| Formula | Symmetry | Method | Fraction of the positive expansion contribution compensated by NTE modes (mode Grüneisen parameter γi < 0) at room temperature, calculated with PBEsol [%] |
|---|---|---|---|
| RbKLiFeF6 | F-43m | GGA-PBEsol | 0.00 |